DFT results

Ca$_2$AuGe$_2$ (No. 12), (010) facet, 4.4 Å film / HSE06 / density of states within about 0.2 eV of the Fermi level: 0.479 states/eV per atom
Ag$_3$TaSe$_2$Te$_2$ (No. 35), Se$_{\mathrm{Ag}}^{0}$ defect (site 1 of 2), 32-atom cell / HSE06 / calculated widest gap near the Fermi level: 1.386 eV / calculated gap between filled and empty levels: 0.421 eV / net spin moment of the cell: 1 μB / largest spin moment on one atom: 0.200 μB
Ca$_3$PClI$_2$ (No. 123) / r2SCAN / volume: 31.5 Å³/atom
K2RbH2F (#139), (001) surface, film thickness 8.4 Å / SevenNet-0 (machine-learned potential) / surface energy: 0.14 J/m2
SrSn2Se3 (P-3m1), As substituting for Se (next to 6 Sn), 1 in 12 / MACE-MPA-0 (machine-learned potential) / substitution energy: 1.13 eV
MnCuGa, (11-20) film, about 8 Å thick / HSE06 (remark: doubtful) / work function: 4.53 eV
Mg$_2$SiO$_4$ (No. 227) / r2SCAN / mean electron mass: 0.39 m_e
NbWGe$_4$ (No. 12) / PBEsol / lattice constant a: 8.958 Å / lattice constant b: 3.333 Å / lattice constant c: 6.664 Å / density: 10.20 g/cm³ / mean distance to the nearest neighbour: 2.710 Å / β of the conventional cell: 111.8 °
Rh4Cu (R-3m), (10-11) surface, 4.6 Å film / HSE06 / calculated band gap: 0.00 eV
Mg$_{15}$Y (No. 187), Cd$_{\mathrm{Mg}}$ defect (site 1 of 5), 1 in 45 / HSE06 / substitution energy: -0.24 eV
Ba$_2$Ga$_3$Si (No. 69), Al$_{\mathrm{Si}}$ defect, 1 in 4 / SevenNet-0 (machine-learned potential) / substitution energy: 0.29 eV
Ta$_3$MnRu$_2$, film, in (110) orientation,, about 9 Å thick, with V for the outermost Mn / HSE06 / net moment: 0.23 μB/atom
Sr$_2$InGaO$_5$ (No. 46) / MACE-MPA-0 (machine-learned potential) / highest zone-centre vibration of the computed cell: 667.1 cm⁻¹
A15 Ti$_3$Ir (No. 223), Hf$_{\mathrm{Ti}}$ defect, 1 in 24 / r2SCAN / lattice constant a: 5.013 Å / mean distance from the doped site to its 14 nearest neighbours: 2.951 Å / change in volume per atom: 1.033 %
Ca$_2$RhAl$_3$ (No. 194) / HSE06 / density of states within about 0.4 eV of the Fermi level: 0.410 states/eV per atom
ordered GaSe$_{0.25}$S$_{0.75}$ (No. 187), Zn$_{\mathrm{Ga}}$ defect (site 4 of 4), 1 in 24 / rVV10 (remark: doubtful) / net spin moment of the cell: 0.123 μB / largest spin moment on one atom: 0.013 μB
SrMoF$_6$ (No. 225), S$_{\mathrm{F}}$ defect, 1 in 24 / PBEsol / density of states within about 0.4 eV of the Fermi level: 0.461 states/eV per atom / spin polarisation near the Fermi level: 98.73 % / net spin moment of the cell: 7 μB / largest spin moment on one atom: 1.242 μB
ScW (No. 129) / MACE-MPA-0 (machine-learned potential) / energy of formation: 0.09 eV/atom
MgSn$_3$O$_4$, V$_{\mathrm{Mg}}^{0}$ defect in a sheet, 32-atom cell / r2SCAN (remark: doubtful) / electron affinity: 4.62 eV
HfSi2 (C2/c) / PBEsol / density of states within about 0.4 eV of the Fermi level: 0.259 states/eV per atom
CaZn$_2$Sb$_2$ (No. 164), (10$\bar{1}$1) facet, 6.8 Å film / r2SCAN / ionization energy: 4.30 eV
KVSe2 (P63/mmc), (11-20) surface, 3.5 Å film / HSE06 (remark: doubtful: the cells may differ in a second way, such as a distortion that only some of them made, so their differences needn't come from the stated change) / ionization energy: 4.55 eV
InAlSbAs (No. 156) / PBEsol / energy of formation: -0.17 eV/atom
Bi$_2$Pt$_2$O$_7$ pyrochlore, Cd$_{\mathrm{Bi}}$ defect, 1 in 8 / HSE06 (remark: doubtful: it includes the strain energy of another functional's geometry) / substitution energy: 0.29 eV